formula, symmetry, functional, remark, result
ScFe2SiC, Cmcm, r2SCAN meta-GGA, -, cell volume per atom 12 Å³ per atom
P4/nmm LiOH(001) on Pnma Sr3SiO(010), -, r2SCAN+rVV10 with HSE06 band edges, -, valence band offset (film relative to the substrate) -5.37 eV; conduction band offset (film relative to the substrate) 0.130 eV
cubic LiHf₃Re₂, "Fd3̄m, cubic", r2SCAN meta-GGA, -, formation enthalpy 0.0 eV atom⁻¹
monoclinic HfS₃ (001)/InSe (0001) (P6₃/mmc) junction, -, r2SCAN+rVV10 with HSE06 band edges, -, valence band offset (film relative to the substrate) -0.813 eV; conduction band offset (film relative to the substrate) 0.00267 eV
orthorhombic Hg₄InGa₇O₁₆, "Pmc2₁, orthorhombic", r2SCAN+rVV10, -, magnetic moment per atom 0.0 μB per atom
Pm-3m ZrRu(110) on F-43m ZnS(110), -, r2SCAN+rVV10, this method failed a lab check: work of separation, interfacial work of separation 2.13 J/m2
face-centered cubic Pd (111)/monoclinic MoO₂ (010) interface, -, r2SCAN+rVV10, -, interfacial work of separation 1.77 J/m2; shortest distance across the interface 1.99 Å; contact potential difference -0.824 eV
cubic NaBr (110)/orthorhombic InS (101) interface, -, r2SCAN+rVV10, -, interfacial work of separation 0.374 J/m2; shortest distance across the interface 2.81 Å; potential step due to the interface dipole -0.670 eV
stack with a mixed oxide of aluminum (50%) and molybdenum (50%) between amorphous SiO₂ and amorphous HfO₂, -, r2SCAN meta-GGA, a learned potential made the glass, added thickness 3.29 Å; energy difference ΔE per cation relative to the parent oxide crystal 0.114 eV
orthorhombic ScB₃, "Pmma, orthorhombic", r2SCAN meta-GGA, -, density ρ 3.44 g cm⁻³; formation energy with respect to competing phases 62 meV atom⁻¹; E_coh per atom 6.27 eV atom⁻¹; electronic DOS g(E_F) 0.18 per eV per atom
cubic ScS (100)/cubic ZnS (110) interface, -, r2SCAN+rVV10, -, shortest distance across the interface 2.59 Å; potential step due to the interface dipole -1.45 eV
Al3Zr on amorphous Al2O3, -, r2SCAN with HSE06 band edges, a learned potential made the glass; doubtful, barrier height Φ_Bp 4.64 eV
"cubic Fe (110)/trigonal GeO₂ (011̄1) interface, coincidence cell 2", -, r2SCAN+rVV10, this method failed a lab check: work of separation, interfacial work of separation 2.35 J/m2
"hexagonal Ti (101̄1)/cubic Li₂S (110) interface, coincidence cell 3", -, r2SCAN+rVV10 with HSE06 band edges, this method failed a lab check: a barrier's change between two metals on one substrate, barrier height Φ_Bn 0.781 eV; barrier height Φ_Bp 3.54 eV
"cubic NaBr (100)/tetragonal ZnGa₂Te₄ (001) junction, coincidence cell 2", -, r2SCAN+rVV10 with HSE06 band edges, -, valence band offset (film relative to the substrate) -3.07 eV; conduction band offset (film relative to the substrate) 0.728 eV
Zr6Re6AlSi5, P-62m, DFT (PBEsol), -, bulk modulus B_0 216 GPa